Simulation summary

Compound  Symmetry  Method  Result
CaNi2Al2  P4/nmm  r2SCAN  mean Bader charge (Ca) 1.39 e; mean Bader charge (Ni) -2.03 e; mean Bader charge (Al) 1.34 e
K2Mn2US6  C2/m  r2SCAN  mean Bader charge (K) 0.82 e; mean Bader charge (Mn) 1.33 e; mean Bader charge (U) 2.17 e; mean Bader charge (S) -1.08 e
Na3Fe2SbO6  C2/m  r²SCAN+U  mean Bader charge (Na) 0.87 e; mean Bader charge (Fe) 1.42 e; mean Bader charge (Sb) 2.96 e; mean Bader charge (O) -1.40 e
ScMg2Pd  F-43m  r2SCAN  mean Bader charge (Sc) 1.36 e; mean Bader charge (Mg) 1.21 e; mean Bader charge (Pd) -3.77 e